Calculated properties

At the rev-vdW-DF2//r²SCAN+rVV10 level, the etch step *NH2 + *NH → *N + NH3(g) (NH3 forming from NH2 and a neighbouring NH; once the site has reacted with 3 HCl) on adsorbate-free β-Mo2N(001) (surface area of 1.44 nm² per cell) (remark: not checked against measurements; its electronic state is in doubt; r2SCAN+rVV10's magnetism here may be an artefact; the surface is metastable, as it has a lower form) shows a ΔE_des of the gaseous product of 1.45 eV. At the ωB97M-V/C-PCM//B3LYP-D4 level, the aqueous cleavage of the Si-As bond of SiH2(OH)-AsH2 (a cluster model of arsenic-doped silicon) by OH⁻ with N(CH3)4⁺ (3 further explicit waters, etchant at 1 mol/L, its parts already together, associative path) (remark: this method missed its lab check) shows a ΔG_RC relative to isolated reactants (T = 25 °C) of -28.0 kJ/mol, a Gibbs free energy of the first transition state (Si-O bond formation and H transfer) relative to the separated reactants at 25 °C of 25.2 kJ/mol, a ΔG(INT1, adduct) at 25 °C relative to separated reactants of -26.4 kJ/mol, a relative free energy of the bond-cleaved second intermediate bearing a new group on its center (25 °C, sum of isolated reactants set to zero) of -61.8 kJ/mol, a free energy of the H-transfer transition state TS3 relative to the isolated reactants at 25 °C of -48.6 kJ/mol and a ΔG_PC relative to isolated reactants (T = 25 °C) of -77.8 kJ/mol. According to DD-PBE0, an interstitial N2 molecule in amorphous Ga-Zn oxide (Ga:Zn = 1:5) (Fermi level at the conduction band minimum, against N2 gas) (remark: a learned potential made the glass; not checked against measurements; without dispersion) has a s.d. of the q = 0 defect formation energy (DFE) among sites next to voids of 0.38 eV. According to r2SCAN, an O atom (bonded to 1 In and 3 Zn; 2.94 Å from the defect) at an O vacancy holding one H (charge +1; as H on metal; the missing O was bonded to 2 In and 2 Zn; nearest metals In at 1.8 Å, In at 2.1 Å, Zn at 2.4 Å, Zn at 2.7 Å and Zn at 2.9 Å) in a-InGaZnO (In:Ga:Zn = 5:1:6) (remark: not checked against measurements; a learned potential made the glass; includes a lasting rearrangement of the glass; without the cell's charged background, about 0.2 eV higher per unit of positive charge; with the core hole its sign may differ) has an initial-state O 1s binding energy relative to the average for oxygen in the defect-free film of 0.17 eV and an O 1s binding energy shift in the initial-state approximation, relative to the same atom without the defect of 0.17 eV. At the G0W0@ωB97X-D3(BJ)//ωB97X-D3(BJ) level, gaseous GaCl2(NHtBu) (name: (tert-butylamido)dichlorogallium) (remark: not checked against measurements) shows an ionization energy of occupied level 20, counted from the highest, degenerate levels grouped of 25.0 eV, an ionization energy of occupied level 21, counted from the highest, degenerate levels grouped of 27.2 eV, an ionization energy of occupied level 22, counted from the highest, degenerate levels grouped of 27.4 eV, an ionization energy of occupied level 23, counted from the highest, degenerate levels grouped of 27.4 eV and an ionization energy of occupied level 24, counted from the highest, degenerate levels grouped of 28.0 eV. At the r²SCAN+rVV10 level, a C atom (in CO; bonded to O, and to 4 W of the surface) of the adsorbed product of the step CCTBA → CO* + C11H10Co2O5* (CCTBA dissociates at its Co-C bond) on clean W(110) (surface coverage 0.88 nm⁻²) (remark: the product may have lower forms) shows a bond distance R(C–O) of 1.25 angstrom, a shortest C(adsorbate)–W(surface) bond length of 1.99 angstrom, a longest C–W bond length to the surface of 2.69 angstrom and a z − z(top heavy atom of the adsorbate-free surface) of 1.5 angstrom. At the PBE0-D3(BJ)//ωB97X-D3(BJ) level, the gas-phase ion-pair formation e⁻ + NbPhCl4 → NbCl4⁻ + Ph⁺ + e⁻ (remark: not checked against measurements) shows a thermodynamic threshold energy at 0 K of 7.77 eV. According to r²SCAN with semicore states, a Ga atom (bonded to 5 O at 1.84 to 2.16 Å) in indium gallium oxide (amorphous, 2 In per 1 Ga) (defect-free, melt-quenched sample 6) (remark: such values missed their lab check; a learned potential made the glass) has a nuclear quadrupole coupling constant C_Q of ⁷¹Ga of 18.1 MHz. At the r2SCAN level, a defect pair of a Be dopant on an Al site and a C dopant on a N site in AlN (charge-state-specific ground-state geometry) (remark: not checked against measurements) shows a (−1/0) thermodynamic transition level above the valence band edge of 1.23 eV, a linear pressure coefficient of ε(0/-1) − E_VBM of -2 meV/GPa and a pressure coefficient of the (0/-1) transition level relative to the conduction band, as depth below the CBM of 45 meV/GPa. According to HSE06-D3(BJ)//r²SCAN+rVV10, the etch step (*Si)Si(OH)3 + H2O(g) + NH3(g) → *SiH + NH3(g) + Si(OH)4(g) (H2O breaking the last Si-Si back bond, with NH3 as the proton's relay; once the site has reacted with 2 H2O) on H-covered Si(110) with one adatom bound to each topmost Si (simulation cell of 1.25 nm²) (remark: not checked against measurements; may include the relief of strain in an etched pit) has a ΣE(isolated products) − ΣE(isolated reactants) of -2.23 eV, an adsorbed product complex energy with respect to the isolated reactants of -3.07 eV and a desorption energy E_des of both gas-phase products of 0.84 eV. According to LAK with a full core hole on r²SCAN geometries, an O atom (neighbours Ga at 1.85 Å (which has 4 O), Ga at 1.87 Å (4 O), Ga at 1.97 Å (5 O)) (the lower in binding energy of 2 such) in gallium zinc oxide (amorphous, 2 Ga per 1 Zn) (undefected host, quenched structure no. 3, broadening width 1 eV, energies corrected to reproduce the experimental peak in ZnO) (remark: not checked against measurements; a learned potential made the glass) has an O K-edge σ_abs at peak 1 of 2 of 0.99 Mb and a σ_peak (O K-edge, 2nd of 2 peaks) of 1.08 Mb. At the DD-PBE0 + transition-state theory with r²SCAN prefactors level, hydrogen interstitial (H_i) in amorphous In-Sn oxide with In:Sn = 9:1 (structure 1, 153 atoms per cell) (remark: a learned potential made the glass; the activation energy is too high, to judge by measurements on In-Ga-Zn oxides) shows a log10 diffusion coefficient (cm²/s) of the defect with charge +1 at T = 100 °C of -18.2, a log10 diffusion coefficient (cm²/s) of the defect with charge +1 at T = 200 °C of -14.5, a log10 diffusion coefficient (cm²/s) of the defect with charge +1 at T = 300 °C of -12.1 and a log10 diffusion coefficient (cm²/s) of the defect with charge +1 at T = 400 °C of -10.5. According to LAK on r²SCAN geometries, a Zn atom (neighbours O at 1.97, 2.00 and 2.01 Å; H at 1.67 Å; nearest metal Zn at 3.29 Å; 1.67 Å from the defect) at an O vacancy holding two H (charge 0; as two H on metals; the missing O was bonded to 3 In and 1 Zn; nearest metals In at 2.1 Å, In at 2.1 Å, Zn at 2.3 Å, In at 2.5 Å and Zn at 2.9 Å) in a-InGaZnO (In:Ga:Zn = 3:1:1) (remark: such values missed their lab check; a learned potential made the glass) has a C_Q(⁶⁷Zn) of -9.7 MHz and an asymmetry parameter η of the electric field gradient tensor of 0.84. At the harmonic transition-state theory on rev-vdW-DF2 level, CH3O* → CH3* + O* on Al/Ru-terminated RuAl(110) (remark: this method missed its lab check on barriers) shows a log10 of the forward rate constant in s⁻¹ at 200 °C of 1.6, a log10 of the forward rate constant in s⁻¹ at 300 °C of 3.5, a log10 of the forward rate constant in s⁻¹ at 400 °C of 4.8 and a log10 of the backward rate constant in site⁻¹ s⁻¹ at 300 °C and unit coverages of -2.6. At the r²SCAN+rVV10 level, adsorbed Ru(EtCp)2 on an adsorbate-free Cu(100) surface (coverage 0.99 × 10¹⁴ cm⁻², molecular state) (remark: this method missed its lab check; partly dissociated, with a bond stretched by over 18%) shows a binding energy to the surface (negative if bound) of -1.41 eV. According to PBEsol ΔSCF on HSE06+D3(BJ) geometries, an S atom (bonded to 3 W at 2.36 to 2.38 Å; 3.2 Å from the defect's centre; 1.4 Å into the monolayer WS2 from the other interface) at an S vacancy (charge -1; spin moment 1 μB; 1.5 Å into the monolayer WS2 from the interface) in a stack of single-layer WS2 with an amorphous HfO2 overlayer (remark: atoms' shifts narrowly missed their lab check; one small model of the interface) has a S 2p core-level shift in the initial-state approximation, with respect to the same atom in the absence of the defect of -0.60 eV and a final-state contribution to the S 2p core-level shift relative to the same atom without the defect of 0.08 eV. According to HSE06, a Tc dopant on a Ti site in antiferrodistortive SrTiO3 (charge 0, spin 3/2, about C1 symmetry, nucleus: Tc with 6 O at 1.97 to 2.00 Å, part of the defect and with the most spin) (remark: transition-metal guests' couplings missed their lab check; some of the distortion may be the host's own; the orbital term is left out, and may be large) has an isotropic ⁹⁹Tc hyperfine coupling a of -330 MHz and a ⁹⁹Tc dipolar hyperfine constant b (A∥ = a + 2b) of 0.25 MHz. According to PBEsol on r²SCAN geometries, Fe migration by the interstitial mechanism in ZrB2 in P6/mmm (remark: not checked against measurements) has a migration barrier within the (001) plane of 1.05 eV, a migration barrier in all three dimensions of 1.54 eV, an E_int − E_min, with E_int for the true interstitial and E_min for the lowest-energy form, on a host site of 0.47 eV and a diffusion barrier between interstitial sites, excluding paths that rest on a host atom's site of 0.58 eV. According to harmonic transition-state theory on rev-vdW-DF2, the dissociation of adsorbed O2 into 2 O adatoms on Ir(111) at a Cp coverage of 1.9 nm⁻² (in-plane cell area 1.61 nm²) (remark: this method missed its lab check on clean surfaces' barriers; the layer has a lower arrangement that the search missed; any barrier to entering the layer is left out) has a log10(s_r) at 300 °C, with s_r the reactive sticking coefficient without blocking by the layer of 0.0. At the HSE06 level, Fe on Mg's site in MgO in Fm-3m (charge -1, spin 3/2, about D2h symmetry, nucleus: Mg with 6 O at 2.00 to 2.11 Å, 4.22 Å from the atom with the most spin, mean of 4 alike) (remark: the isotropic part lacks core polarization) shows an isotropic part of the ²⁵Mg hyperfine tensor of -0.74 MHz and a b(²⁵Mg) = (A∥ − a)/2 of -0.10 MHz. At the PW6B95-D3(BJ)//ωB97X-D3(BJ) level, the gas-phase oxygen transfer Ir(acac)(cod) + N2O → IrO(acac)(cod) + N2 (acac: acetylacetonate, cod: 1,5-cyclooctadiene) (remark: the same calculation in ωB97M-V missed its lab check on activation energies; strong spin-orbit coupling is left out; a far lower saddle may exist) shows a ΔH‡(298 K) relative to separated reactants on the triplet surface of 166.2 kJ/mol. At the HISS + one-dimensional multiphonon theory with HSE06 coupling level, an Os dopant on a Cd site in CdTe (μ_tot(q = +1) = 1 μB, μ_tot(q = 0) = 2 μB) (remark: the spin is unsure; from an extrapolated curve; other routes probably dominate; such values missed their lab check badly, and real capture can be far faster) shows a σ_n (direct multiphonon, 300 K, q = +1) of 3.2e-21 cm² and a hole capture cross section by direct multiphonon emission at 300 K for the defect in charge state 0 of 2e-20 cm². According to HSE06-D3(BJ)//r²SCAN+rVV10, the reaction O-MoCl4* + H2O2 → O-MoCl3(OOH)* + HCl (co-reactant's ligand exchange; following O-H* + MoCl5 → O-MoCl4* + HCl; the grafted Mo is bonded to one O of the surface) on α-cristobalite SiO2(101) with 4.9 single Si-OH groups per nm² (A = 1.63 nm² per surface cell) (remark: not checked against measurements; other bonds change too) has an energy change on going from the separated reactants to the separated products of 0.17 eV, a product-complex energy relative to the separated reactants (products adsorbed, not yet desorbed) of -0.25 eV and an energy of desorption of the gaseous product of 0.42 eV. At the r²SCAN+rVV10 level, the band of the Si-O stretch of O bonded to two Al and Si (mixed with the bend of OH bonded to two Al; skeletal bend at Si bonded to three C and O; one mode per cell) at the reacting site before the step O-SiMe3* + TiCl4 → O-TiCl3* + SiMe3Cl (earlier: SiMe3(NMe2) binds at O-H and loses NMe2 as HNMe2) on hydroxylated α-Al2O3(0001) (15.3 bridging OH/nm²) (in-plane cell area of 1.4 nm²) (remark: such values missed their lab check in r2SCAN+rVV10) shows a harmonic vibrational wavenumber ν̃ of 936 cm⁻¹. According to ωB97M-V//ωB97X-D3(BJ), the gas-phase dissociative electron attachment e⁻ + VH(NHMe)3 → VH(NHMe)2 + NHMe⁻ (remark: not checked against measurements; unsure, as CCSD(T) disagrees) has a thermodynamic threshold energy at 0 K of 2.61 eV. According to a mean-field microkinetic model on optB88-vdW//rev-vdW-DF2 (worse than guessing on published processes), thermal ALD of NiAl on Al/Ni-terminated NiAl(110) from Ni(acac)2, then Al(N(CH3)2)3, then H2 (doses: 10 Pa for 2 s then 100 Pa for 10 s then 100 Pa for 10 s, with 5 s purges, acac: acetylacetonate) (remark: this model missed its lab check; the model has no sink for the precursor's carbon, so any that stays limits growth; saturation is unsure, as dense layers rebuild the surface; growth, with solid Al2O3 favoured; the co-reactant alone keeps depositing its own metal; not yet steady) has a net Al loading per cycle at T = 400 °C of 0.19 atoms/nm² and a net Ni loading per cycle at T = 400 °C of 0.18 atoms/nm². At the HSE06-D3(BJ)//r²SCAN+rVV10 level, the etch step (*N)SiF3 + HF(g) → *NH + SiF4(g) (HF breaking the last Si-N back bond; once the site has reacted with 2 HF) on amorphous Si3N4 surface terminated with 4.3 NH2 and 4.3 NH per nm² (surface Si with pre-reaction bonds to F of 1.58, 1.58 and 1.58 Å and to N of 1.67 Å, of which the 1.67 Å one breaks, lateral cell area 1.16 nm²) (remark: r2SCAN+rVV10 missed its lab check on barriers; a higher saddle may lie on the way; its edge-sharing tetrahedra may be unusually reactive; one patch of a glass that a learned potential made; one site of one small amorphous model; the surface is metastable, as it has a lower form) shows a reaction barrier measured from the adsorbed initial state of 1.42 eV, a relative TS energy (separated reactants = 0) of 0.65 eV and a reverse barrier from the adsorbed products of 1.00 eV. According to r2SCAN, a Rh interstitial in GaN (q = -1) has a Bader atomic charge at a single N site (distance to defect centre: 2.9 Å) of -1.58 e, a N Bader charge averaged over 3 atoms located 3.3 Å from the center of the defect of -1.61 e, a N Bader charge averaged over 2 atoms located 3.5 Å from the center of the defect of -1.61 e, a Bader atomic charge at a single Ga site (distance to defect centre: 3.6 Å) of 1.60 e and a Bader atomic charge at a single Ga site (distance to defect centre: 3.7 Å) of 1.60 e. According to LAK on r²SCAN geometries, a Ga atom (bonded to 4 O at 1.83 to 1.88 Å) in amorphous Ga2O3 (defect-free, quenched sample 8) (remark: such values missed their lab check; a learned potential made the glass) has a nuclear quadrupole coupling constant C_Q of ⁷¹Ga of -13.3 MHz. According to LAK on r²SCAN geometries, an In atom (bonded to 4 O; to 5 O without the defect; 2.41 Å from the defect) at an O vacancy (charge +2; the missing O was bonded to 3 In; nearest metals In at 2.1 Å, In at 2.2 Å, In at 2.4 Å, Ga at 3.2 Å and In at 3.3 Å) in amorphous InGaZnO4 (remark: such values missed their lab check, which had only other elements; a learned potential made the glass) has a ¹¹⁵In NQCC (C_Q) of 93 MHz. At the HISS level, an O vacancy with added S near the interface of amorphous Al2O3 on amorphous In3GaZn2O8 (0.4 Å into the amorphous In3GaZn2O8 from interface 1) (remark: one site in one model; a metastable level in HSE06; the passivant doesn't stay bonded at the defect; includes a wider rearrangement of the stack; an unsure charge correction; its depth differs with its charge; the same calculation in HSE06 missed its lab check) shows a (+5/+4) charge transition level above the VBM of amorphous In3GaZn2O8 of 1.90 eV. At the r²SCAN+rVV10 on r²SCAN geometries level, amorphous GeSe with one added Co atom (midgap Fermi level) (remark: not checked against measurements; a learned potential made the glass; an electronic state is unsure) shows a most stable charge state of 0.00 e.